PBEsol predicts that GeSb₂Te₄(101̄1) surface (space group R3̄m) (11.0 Å film) has a work function Φ of 4.40 eV.
rev-vdW-DF2 predicts that a sheet of In3GaSe3S has a conduction band minimum below the vacuum level of 4.73 eV.
HSEsol gives a neutral vacant Se site (site 2 of 3) in Mg₃Zn₃Se₅O (space group R3) (24-atom cell) a calculated energy of the lowest unoccupied state relative to the highest occupied state of 2.445 eV.
r2SCAN gives the (001) surface of CoB (space group Pnma) (7.8 Å film) (remark: doubtful: it includes the strain energy of another functional's geometry) a specific surface energy of 3.36 J/m².
PBEsol gives the (001) surface of Ni3In2Sb2 (space group C2/m) (9.9 Å film) a calculated band gap E_g of 0.00 eV.
PBEsol gives Si₅CGe₄ (space group Imm2) a lattice constant a of 3.730 Å, a unit cell dimension b of 18.84 Å, a lattice parameter c of 5.270 Å, a mass per unit volume of 3.973 g cm⁻³, a mean nearest-neighbour distance of 2.200 Å and a mean Si NN distance of 2.128 Å.
r²SCAN0 predicts that a neutral vacant Al site in BiFe₂AlO₆ (space group R3) (40-atom cell) has a calculated energy of the lowest unoccupied state relative to the highest occupied state of 1.581 eV, a cell spin magnetic moment of 3 μB and a highest spin moment of any atom of 4.041 μB.
PBEsol predicts that WAl₄ (space group P1) (remark: doubtful: it relaxed to a cell whose proportions differ from the given one's by over 8%) has a density of states within about 0.4 eV of the Fermi energy of 0.283 states/eV per atom.